{"formula": "α-cristobalite SiO2(101) with 4.9 Si-CH3 per nm²", "case": "O atom (in CO2; bonded to C) of reacted CO2 (turned into C2H3O2 (with CH3 from the slab, on Si)), coverage 0.61 per nm²", "xc": "HSE06 ΔSCF on r2SCAN+rVV10 geometries", "remark": "not checked against measurements; other products may be lower", "O 1s core-level shift (CLS) from the line of O bound to C in gas-phase CO2 [eV]": -4.41}